Formula & Symmetry & Case & Functional & Remark & Result \\
\hline
Pb$_2$SSe & P4/mmm, no. 123 & uniaxially strained by +3% along [001] & BLYP & without LO-TO splitting & highest-frequency Γ mode without LO–TO splitting 81 1/cm \\
Pb$_2$ZnTe$_3$ & I$\bar{4}$m2, no. 119 & - & PET-MAD-S 1.6 (machine-learned potential) & - & mean atomic volume 40.0 Å³/atom \\
RuIr & P-6m2 & - & TPSS & - & density of states N(E) averaged over approximately E$_F$ ± 0.2 eV 0.961 states/eV per atom; Fermi-surface average of v$_F$ 5.121 10⁵ m/s \\
GaAl$_4$P$_5$ & I$\bar{4}$m2, no. 119 & under biaxial strain of -1% in the (001) plane & PBE & - & static k value 10.8 \\
Ta2O5 & Pmmn & +0.75% biaxial strain in the (001) plane & PBE & doubtful: it includes the strain energy of another functional's geometry & E(ε) − E(0) -8.468 meV/atom \\
YSc$_5$N$_6$ & P$\bar{3}$m1, no. 164 & +2.4% (0001) biaxial strain, out-of-plane dimension fixed & PET-OMAD-S (machine-learned potential) & - & E(ε) − E(0) 19.83 meV/atom; half-trace of the in-plane stress tensor (compression negative) 10.81 GPa \\
AgPO$_3$ & R3m, no. 160 & - & rev-vdW-DF2 & doubtful & lattice parameter c 7.799 Å \\
MgZn4O5 & R3m & -0.75% biaxial strain in the (0001) plane & PET-OMAD-S (machine-learned potential) & - & E(ε) − E(0) 1.012 meV/atom; half-trace of the in-plane stress tensor (compression negative) -1.818 GPa \\